Calculated properties

harmonic transition-state theory on r2SCAN+rVV10//rev-vdW-DF2 predicts that cyclo[C(C)CHCHC(CC)CHCH]* + O* → cyclo[C(C)CCHC(CC)CHCH]* + OH* on Ru(0001) (remark: the same calculation in rev-vdW-DF2 missed its lab check on barriers; the barrier may be too low, as DFT didn't follow the whole path) has a lg(kf/s⁻¹) at 200 °C, site-normalised, unit coverages of -8.0, a lg(kf/s⁻¹) at 300 °C, site-normalised, unit coverages of -4.2, a lg(kf/s⁻¹) at 400 °C, site-normalised, unit coverages of -1.5 and a base-10 logarithm of the per-site reverse rate constant in s⁻¹ at 300 °C and unit coverages of 4.6.

harmonic transition-state theory on r2SCAN+rVV10//rev-vdW-DF2 predicts that the surface reaction Al(CH₃)F₂_ads → AlF₂_ads + CH₃_ads over Rh(211) (remark: the same calculation in rev-vdW-DF2 missed its lab check on barriers; the slab's lower magnetic state isn't used) has a log10 kf(200 °C) in s⁻¹ of 12.4, a log10 kf(300 °C) in s⁻¹ of 12.4, a log10 kf(400 °C) in s⁻¹ of 12.4, a base-10 logarithm of the per-site reverse rate constant in s⁻¹ at 300 °C and unit coverages of 6.8 and a log10 of the reactive sticking coefficient at 300 °C of 0.0.

harmonic transition-state theory on r2SCAN+rVV10//rev-vdW-DF2 gives the reaction Mo(CO)6* → Mo(CO)5* + CO* on Mo(110) precovered with 11.4 H per nm² (1.75 nm² cell) (remark: the same calculation in rev-vdW-DF2 missed its lab check on clean surfaces' barriers; may be too fast, as any rise to the separated fragments isn't counted) a log10 kf(200 °C) in s⁻¹ of 13.0, a log10 kf(300 °C) in s⁻¹ of 13.1, a log10 kf(400 °C) in s⁻¹ of 13.1 and a log10(sr) at 300 °C, with sr the reactive sticking coefficient without blocking by the layer of 0.0.

harmonic transition-state theory on rev-vdW-DF2 predicts that the reaction CH3CO* → CH3C* + O* on Ir(211) (remark: this method missed its lab check on barriers) has a log10 kf(200 °C) in s⁻¹ of -0.7, a log10 kf(300 °C) in s⁻¹ of 1.5, a log10 kf(400 °C) in s⁻¹ of 3.1 and a base-10 logarithm of the per-site reverse rate constant in s⁻¹ at 300 °C and unit coverages of -1.0.